formula; case; method; remark; result
bare Ru(0001); ordered monolayer of the carboxylic acid C11H5F17O2 (R-COOH → RCOO* + ½ H2, R = 1H,1H,2H,2H-perfluorodecyl); rev-vdW-DF2; "not checked against measurements; a small difference, which magnifies errors"; "reaction energy per added molecule (on going from 2.27 to 2.65 per nm², negative if favourable) -3.0 eV; reaction energy per added molecule (on going from 2.65 to 3.17 per nm², negative if favourable) -1.8 eV"
amorphous In-Zn oxide (In:Zn = 5:1); "In atom (bonded to 6 O; 1.99 Å from the defect) at an O vacancy (charge +2; the missing O was bonded to 3 In; nearest metals In at 2.0 Å, In at 2.3 Å, In at 2.7 Å, In at 3.2 Å and In at 3.3 Å)"; DFT (r2SCAN); "such values missed their lab check, which had only other elements; a learned potential made the glass"; "quadrupole coupling C_Q of ¹¹⁵In -196 MHz; field-gradient asymmetry η 0.62"